First-principles data

Q: What does ωB97M-V/SMD//B3LYP-D4 with no outer waters give for the [CrO2Cl(OH)] species in an aqueous medium (tetrahedral, singlet)?
A: The Wiberg bond order from Cr to Cl is 0.76, the lowest Wiberg bond order from Cr to oxo is 1.83, the highest Wiberg bond order from Cr to oxo is 1.84 and the Wiberg bond order from Cr to hydroxide is 0.94.